Calculated properties

Crystal	Symmetry	System	Method	Remark	Result
aqueous cleavage of the Si-O bond of Si(OH)3-OSO2OH (a cluster model of SiO2 in sulfuric acid) by acid hydrolysis with H3O⁺	-	3 additional explicit water molecules, 1 M etchant, associative mechanism	LC-ωPBE-D3(BJ)/SMD//B3LYP-D4	this method missed its lab check; probably too high, as the hydronium must stay beside the bond	Gibbs energy of the reactant complex relative to the separated reactants (25 °C) 4.5 kJ/mol; Gibbs energy of the first transition state relative to the separated reactants (Si-O forms, 25 °C) 33.2 kJ/mol; Gibbs energy of the intermediate relative to the separated reactants (adduct, 25 °C) 30.4 kJ/mol; Gibbs energy of the second transition state relative to the separated reactants (Si-O breaks and H transfer, 25 °C) 29.7 kJ/mol; Gibbs energy of the product complex relative to the separated reactants (25 °C) -0.5 kJ/mol
AlMe2Cl adsorbed on fluorinated β-Ga2O3(010), with 2.9 terminal F and 8.7 bridging F per nm²	-	molecular adsorption, coverage 0.73 nm⁻²	ωB97M-V//r²SCAN+rVV10	not checked against measurements; the surface is metastable, as it has a lower form; at best metastable, as a reacted form is lower in r2SCAN+rVV10	adsorption energy (against half a free [AlMe2Cl]2 molecule) -1.65 eV
surface reaction ZnCl2_ads → ZnCl_ads + Cl_ads on single-crystal Cu(111)	-	-	optB88-vdW//rev-vdW-DF2	the same calculation in rev-vdW-DF2 missed its lab check; the saddle is mainly another motion than the bond's breaking	activation barrier from the adsorbed reactant 0.05 eV; energy of the transition state relative to the gas-phase reactant -1.29 eV
a-InGaZnO4	-	Zn atom (bonded to 5 O; 3.04 Å from the defect) at an O vacancy holding one H (charge +1; as H on metal; the missing O was bonded to 2 In and 1 Zn; nearest metals In at 2.1 Å, In at 2.1 Å, Zn at 2.3 Å, Ga at 2.9 Å and Zn at 3.1 Å)	LAK on r²SCAN geometries	such values missed their lab check; a learned potential made the glass; the structure isn't a minimum in HSE06	quadrupole coupling C_Q of ⁶⁷Zn 22.4 MHz
diamond cubic Si	-	O at an interstitial site adjacent to a substitutional C impurity (O_i–C_Si), ground-state structure at each charge state q	HSE06	-	relaxation volume (charge 0) -14.1 Å³; slope of the formation energy with tensile biaxial strain in the (001) plane (charge 0, minimum over orientations) 95 meV/%; slope of the formation energy with tensile biaxial strain in the (001) plane (charge 0, maximum over orientations) 115 meV/%; slope of the formation energy with tensile strain under uniaxial stress along [110] (charge 0, minimum over orientations) -5 meV/%; slope of the formation energy with tensile strain under uniaxial stress along [110] (charge 0, maximum over orientations) 104 meV/%
gas-phase DEA channel CO(OH)2 + e⁻ → C(OH)2⁻ (as loosely bound fragments) + O	-	parent molecule: carbonic acid	PBE0-D3(BJ)//ωB97X-D3(BJ)	not checked against measurements	thermochemical threshold energy at 0 K 5.23 eV
heavily tellurium-doped 3C-SiC (F-43m) with 1.56% carbon-site substitution (7.6×10²⁰ cm⁻³)	-	periodic charge-neutral doping, pristine r2SCAN lattice constants, SOC not included	HSE06 on r²SCAN geometries	not checked against measurements	shift of the valence band edge on doping (aligned at the host's cores) 0.028 eV; spectral weight kept by the valence band edge 91 %; share of the valence band edge on Te 7.7 %; shift of the conduction band edge on doping (aligned at the host's cores) -0.177 eV; spectral weight kept by the conduction band edge 97 %; share of the conduction band edge on Te 2.5 %
gas-phase reaction In(nBu)Cl2 → InCl2 + nBu	-	-	ωB97M(2)//PBE0-D3(BJ)	not checked against measurements	bond dissociation enthalpy at 298 K 258.5 kJ/mol
reaction TiCl4* + SiCl3* → TiCl3* + SiCl4* on Si-terminated TiSi(210) (axes b < c < a)	-	-	harmonic transition-state theory on rev-vdW-DF2	this method missed its lab check on barriers	log10 of the forward rate constant in s⁻¹ (200 °C, per site at unit coverages) -9.2; log10 of the forward rate constant in s⁻¹ (300 °C, per site at unit coverages) -5.4; log10 of the forward rate constant in s⁻¹ (400 °C, per site at unit coverages) -2.8; log10 of the backward rate constant in s⁻¹ (300 °C, per site at unit coverages) 8.2
gas-phase dissociative electron attachment e⁻ + AlMe2(OEt) → AlMe(OEt)⁻ + CH3	-	-	PBE0-D3(BJ)//ωB97X-D3(BJ)	not checked against measurements	thermochemical threshold energy at 0 K 2.36 eV
polar orthorhombic (Pca21) Hf0.5Zr0.5O2 with Ca on 3.12% of the cation sites and compensating vacancies on 1.56% of the O sites	-	clamped to the polar phase's (001) plane at +1% biaxial strain, in its own lowest orientation, one quasi-random Zr16Hf15CaO63 cell	LDA	not checked against measurements	shortest edge of the pseudocubic cell 4.975 Å; middle edge of the pseudocubic cell 5.051 Å; longest edge of the pseudocubic cell 5.251 Å
Co4SnSb12	Im-3	r2SCAN structure	PBEsol	-	mean Fermi velocity 4.44 ×10⁵ m/s
product adduct of the vapor-phase abstraction step MoO2Br2 + CH3 → MoO2Br + CH3Br	-	doublet spin state	PBE0-D3(BJ)//ωB97X-D3(BJ)	not checked against measurements	enthalpy at 298 K relative to the separated reactants -14.8 kJ/mol
gaseous TaOF⁻	-	anion of: fluorooxotantalum	ωB97M-V//ωB97X-D3(BJ)	-	ground-state spin multiplicity 2
NTi	#225	(553) surface plane, unreconstructed vicinal with (111) terraces ending in N, next-to-lowest-energy edge termination in PBEsol with chemical potentials halfway between their limits, least coordinated site 2-coordinate N, 0.33 extra N per repeat compared with bulk and terraces	PBEsol	not checked against measurements; may include a rearrangement that the flat terrace's cell can't make	surface energy (chemical potentials midway between the pure elements' limits) 4.8 J/m2
bare α-quartz SiO2(0001), closed by siloxane bridges	-	etch step (*O)4Si + HF(g) + HF(g) → (*O)3SiF + *OH + HF(g) (HF breaking the Si-O back bond, with a second HF as the proton's relay), supercell cross-section 1.44 nm²	r²SCAN+rVV10	one edge is a state of the slab's back	highest occupied level of the slab (before the step, relative to vacuum) -8.78 eV; lowest unoccupied level of the slab (before the step, relative to vacuum) -2.26 eV; highest occupied level of the slab (after the step, with any gaseous product gone, relative to vacuum) -8.63 eV; lowest unoccupied level of the slab (after the step, with any gaseous product gone, relative to vacuum) -2.39 eV